{"compound": "T′-La2CuO4", "space_group": "I4/mmm, tetragonal", "system": "+0.75% shear strain between [100] and [001]", "method": "DFT (PBEsol)", "nearest-neighbor distance averaged over all atoms [Å]": 2.192, "minimum first-shell coordination distance d_min of Cu [Å]": 1.981, "longest Cu bond length in the first coordination shell [Å]": 1.981}
{"compound": "In3Ga5N4As4", "space_group": "P3m1", "system": "+1.5% uniaxial strain along [1-100], other dimensions held", "method": "DFT (PBE)", "nearest-neighbor distance averaged over all atoms [Å]": 2.237, "minimum first-shell coordination distance d_min of In [Å]": 2.174, "longest In bond length in the first coordination shell [Å]": 2.628}
{"compound": "tetragonal Cu2HgSnSe4", "space_group": "I-42m, tetragonal", "system": "on the lattice of Cu2HgSnS4", "method": "DFT (PBEsol)", "nearest-neighbor distance averaged over all atoms [Å]": 2.331, "avg. NN distance at the Se site (4 neighbors) [Å]": 2.392}
{"compound": "HfTiO4", "space_group": "P-4m2", "system": "on the lattice of HfZrO4", "method": "DFT (PBEsol)", "remark": "doubtful", "nearest-neighbor distance averaged over all atoms [Å]": 1.999}
{"compound": "rhombohedral Pb3CdSe2Te2", "space_group": "R3m, rhombohedral", "system": "+0.75% shear strain between [11-20] and [1-100]", "method": "DFT (PBEsol)", "nearest-neighbor distance averaged over all atoms [Å]": 3.016, "minimum first-shell coordination distance d_min of Se [Å]": 2.882, "longest Se bond length in the first coordination shell [Å]": 3.067}
{"compound": "monoclinic ordered Sn0.5Ge2.5N4", "space_group": "Pm, monoclinic", "system": "-3.6% biaxial strain in the (001) plane, other dimensions held", "method": "DFT (r2SCAN)", "nearest-neighbor distance averaged over all atoms [Å]": 1.822, "minimum first-shell coordination distance d_min of Sn [Å]": 1.958, "longest Sn bond length in the first coordination shell [Å]": 2.024}
{"compound": "K2Sn2CS", "space_group": "P3m1", "system": "+2.25% shear strain between [1-100] and [0001]", "method": "DFT (PBE)", "nearest-neighbor distance averaged over all atoms [Å]": 2.679, "minimum first-shell coordination distance d_min of C [Å]": 2.281, "longest C bond length in the first coordination shell [Å]": 2.283}
{"compound": "monoclinic YSc4InN6", "space_group": "Cm, monoclinic", "system": "+2.4% shear strain between [010] and [001]", "method": "DFT (PBEsol)", "nearest-neighbor distance averaged over all atoms [Å]": 2.228, "minimum first-shell coordination distance d_min of Sc [Å]": 2.176, "longest Sc bond length in the first coordination shell [Å]": 2.353}
{"compound": "trigonal CoNiCu", "space_group": "P3m1, trigonal", "system": "-3% uniaxial strain along [1-100], other dimensions held", "method": "DFT (PBE)", "nearest-neighbor distance averaged over all atoms [Å]": 2.443, "minimum first-shell coordination distance d_min of Cu [Å]": 2.447, "longest Cu bond length in the first coordination shell [Å]": 2.554}
{"compound": "tetragonal Sr2TiNbO6", "space_group": "P4/mmm, tetragonal", "system": "+4.5% shear strain between [110] and [001]", "method": "DFT (r2SCAN)", "nearest-neighbor distance averaged over all atoms [Å]": 2.128, "minimum first-shell coordination distance d_min of Ti [Å]": 1.978, "longest Ti bond length in the first coordination shell [Å]": 1.991}
{"compound": "trigonal In3Al3N5P", "space_group": "P3m1, trigonal", "system": "on the lattice of Ga3Al3N5P", "method": "DFT (PBE)", "nearest-neighbor distance averaged over all atoms [Å]": 1.974, "first-shell ⟨d⟩ at the In site [Å]": 2.064}
{"compound": "monoclinic HfVSe4", "space_group": "P2/m, monoclinic", "system": "on the lattice of HfTaSe4", "method": "PBE+D3(BJ)", "nearest-neighbor distance averaged over all atoms [Å]": 2.560, "avg. NN distance at the V site (6 neighbors) [Å]": 2.542}
{"compound": "WMoS4", "system": "sheet, +0.5% biaxial strain in its plane", "method": "DFT (PBE)", "nearest-neighbor distance averaged over all atoms [Å]": 2.417, "thickness between the outermost atoms [Å]": 3.124, "minimum first-shell coordination distance d_min of S [Å]": 2.415, "longest S bond length in the first coordination shell [Å]": 2.424}
{"compound": "Ga4Al4NP7", "space_group": "Cm", "system": "+3.6% shear strain between [001] and [010]", "method": "DFT (PBE)", "nearest-neighbor distance averaged over all atoms [Å]": 2.251, "minimum first-shell coordination distance d_min of P [Å]": 2.336, "longest P bond length in the first coordination shell [Å]": 2.462}
{"compound": "MgGeO3", "space_group": "Cm", "system": "+3% shear strain between [010] and [100]", "method": "DFT (PBE)", "nearest-neighbor distance averaged over all atoms [Å]": 1.845, "minimum first-shell coordination distance d_min of O [Å]": 1.733, "longest O bond length in the first coordination shell [Å]": 2.199}
{"compound": "rhombohedral Cd3SnS4", "space_group": "R-3m, rhombohedral", "system": "on the lattice of Cd3GeS4", "method": "DFT (r2SCAN)", "nearest-neighbor distance averaged over all atoms [Å]": 2.739, "avg. NN distance at the Sn site (3 neighbors) [Å]": 2.739}
{"compound": "orthorhombic TiNbGe2", "space_group": "Cmmm, orthorhombic", "system": "+1.2% shear strain between [010] and [001]", "method": "DFT (PBEsol)", "nearest-neighbor distance averaged over all atoms [Å]": 2.596, "minimum first-shell coordination distance d_min of Ti [Å]": 2.577, "longest Ti bond length in the first coordination shell [Å]": 2.577}
{"compound": "trigonal Se", "space_group": "P3_121, trigonal", "system": "+1.5% shear strain between [11-20] and [1-100]", "method": "PBE+D3(BJ)", "nearest-neighbor distance averaged over all atoms [Å]": 2.443, "minimum first-shell coordination distance d_min of Se [Å]": 2.442, "longest Se bond length in the first coordination shell [Å]": 2.447}
{"compound": "trigonal WSiC2", "space_group": "P3m1, trigonal", "system": "-1.5% uniaxial strain along [11-20], other dimensions held", "method": "DFT (PBEsol)", "nearest-neighbor distance averaged over all atoms [Å]": 1.923, "minimum first-shell coordination distance d_min of W [Å]": 2.007, "longest W bond length in the first coordination shell [Å]": 2.121}
{"compound": "monoclinic TaNb5AsP5", "space_group": "Cm, monoclinic", "system": "+2.25% shear strain between [001] and [010]", "method": "DFT (PBEsol)", "nearest-neighbor distance averaged over all atoms [Å]": 2.505, "minimum first-shell coordination distance d_min of P [Å]": 2.494, "longest P bond length in the first coordination shell [Å]": 2.574}
{"compound": "PbZrO3", "space_group": "Pm-3m", "method": "DFT (LDA)", "remark": "doubtful", "nearest-neighbor distance averaged over all atoms [Å]": 2.224}
{"compound": "monoclinic InNbS2Se2", "space_group": "Pm, monoclinic", "system": "+1.5% uniaxial strain along [001], other dimensions held", "method": "PBE+D3(BJ)", "nearest-neighbor distance averaged over all atoms [Å]": 2.523, "minimum first-shell coordination distance d_min of Se [Å]": 2.648, "longest Se bond length in the first coordination shell [Å]": 2.742}
{"compound": "K2TaNbO6", "space_group": "P4/mmm", "system": "+4.5% shear strain between [110] and [001]", "method": "DFT (PBEsol)", "nearest-neighbor distance averaged over all atoms [Å]": 2.148, "minimum first-shell coordination distance d_min of Nb [Å]": 1.992, "longest Nb bond length in the first coordination shell [Å]": 1.993}
{"compound": "rhombohedral Ca4Cu2PbBi", "space_group": "R-3m, rhombohedral", "system": "on the lattice of Ca4Ag2PbBi", "method": "DFT (PBE)", "nearest-neighbor distance averaged over all atoms [Å]": 3.180, "avg. NN distance at the Cu site (14 neighbors) [Å]": 3.536}
{"compound": "trigonal TiSiC2", "space_group": "P3m1, trigonal", "system": "on the lattice of NbSiC2", "method": "DFT (r2SCAN)", "nearest-neighbor distance averaged over all atoms [Å]": 1.970, "avg. NN distance at the Ti site (4 neighbors) [Å]": 2.045}
{"compound": "Sn5Si7", "space_group": "P3m1", "system": "on the lattice of Ge5Si7", "method": "DFT (PBE)", "nearest-neighbor distance averaged over all atoms [Å]": 2.357, "avg. NN distance at the Sn site (4 neighbors) [Å]": 2.518}
{"compound": "cubic HgBr", "space_group": "Fm-3m, cubic", "method": "r2SCAN+D3(BJ)", "nearest-neighbor distance averaged over all atoms [Å]": 3.061, "lattice parameter a [Å]": 6.121, "shortest Hg nearest-neighbor distance [Å]": 3.061}
{"compound": "TiSTe", "system": "ultrathin sheet, +3% uniaxial strain along a shortest lattice vector, other dimensions held", "method": "DFT (r2SCAN)", "nearest-neighbor distance averaged over all atoms [Å]": 2.534, "thickness between the outermost atoms [Å]": 3.016, "minimum first-shell coordination distance d_min of S [Å]": 2.403, "longest S bond length in the first coordination shell [Å]": 2.423}
{"compound": "hexagonal AlBNP", "space_group": "P-6m2, hexagonal", "system": "-4.5% uniaxial strain along [11-20], other dimensions held", "method": "PBE+D3(BJ)", "nearest-neighbor distance averaged over all atoms [Å]": 1.777, "minimum first-shell coordination distance d_min of P [Å]": 1.775, "longest P bond length in the first coordination shell [Å]": 1.796}
{"compound": "Ti2Ta2Ru5Ni", "space_group": "P4mm", "system": "-3.6% uniaxial strain along [100], other dimensions held", "method": "DFT (PBEsol)", "nearest-neighbor distance averaged over all atoms [Å]": 2.586, "minimum first-shell coordination distance d_min of Ni [Å]": 2.509, "longest Ni bond length in the first coordination shell [Å]": 3.105}
{"compound": "hexagonal La4P2Se3", "space_group": "P-6m2, hexagonal", "system": "on the lattice of La4P2S3", "method": "DFT (PBE)", "nearest-neighbor distance averaged over all atoms [Å]": 2.884, "avg. NN distance at the Se site (4 neighbors) [Å]": 2.814}
{"compound": "tetragonal MgCuO2", "space_group": "P4/nmm, tetragonal", "system": "on the lattice of MgSnO2", "method": "rev-vdW-DF2", "nearest-neighbor distance averaged over all atoms [Å]": 1.976, "avg. NN distance at the Cu site (4 neighbors) [Å]": 1.982}